With rVV10, we obtain for monoclinic H2 O1 Sn2 (C2/m) a formation energy from the elements of -0.35 eV per atom.